Calculated properties

DFT-r2SCAN run on ZnS (space group F-43m), slip by 1/2[110] on (001), between atomic planes 1.35 Å apart finished: magnitude of the slip displacement vector = 3.812 Å
DFT-r2SCAN run on TiN (space group Fm-3m), slip by 1/2[1-10] on (110), under 3% tensile strain along the plane's normal, counting the work against that constant stress finished: magnitude of the slip displacement vector = 2.993 Å
DFT-r2SCAN run on silicon carbide (space group F-43m), shear displacement of 1/2[1-10] across the (110) slip plane finished: magnitude of the slip displacement vector = 3.080 Å
DFT-r2SCAN run on germanium (space group Fd-3m), shear displacement of 1/2[1-10] across the (111) slip plane, shuffle-set slip, 10×10²⁰ conduction electrons per cubic centimeter finished: magnitude of the slip displacement vector = 4.014 Å
DFT-r2SCAN run on gallium nitride (space group P63mc), shear displacement of 1/3[1-100] across the (0001) slip plane, glide set, n-type, free carriers 10×10²⁰ /cm³ finished: magnitude of the slip displacement vector = 1.838 Å
DFT-r2SCAN run on indium antimonide (space group F-43m), shear displacement of 1/2[1-10] across the (111) slip plane, shuffle set, 3% tensile strain normal to the slip plane, including work against the constant normal stress finished: magnitude of the slip displacement vector = 4.635 Å
DFT-r2SCAN run on niobium phosphide (space group I41md), slip along [100] on the (010) plane, slip between atomic layers separated by 1.67 Å finished: magnitude of the slip displacement vector = 3.340 Å
DFT-r2SCAN run on niobium (space group Im-3m), slip along [001] on the (100) plane finished: magnitude of the slip displacement vector = 3.304 Å
DFT-r2SCAN run on IrAl (space group Pm-3m), slip by [001] on (110), under 3% compressive strain along the plane's normal, counting the work against that constant stress finished: magnitude of the slip displacement vector = 2.994 Å
DFT-r2SCAN run on aluminum nitride (space group P63mc), slip along [0001] on the (10-10) plane, slip between atomic layers separated by 1.79 Å finished: magnitude of the slip displacement vector = 4.979 Å
DFT-r2SCAN run on gallium antimonide (space group F-43m), shear displacement of 1/6[11-2] across the (111) slip plane, glide set, ε_xx = ε_yy = −2% with z along the slip-plane normal finished: magnitude of the slip displacement vector = 2.454 Å
DFT-r2SCAN run on C (space group Fd-3m), slip by 1/2[1-10] on (111), in the shuffle set, with 2×10²⁰ free electrons per cm³ finished: magnitude of the slip displacement vector = 2.517 Å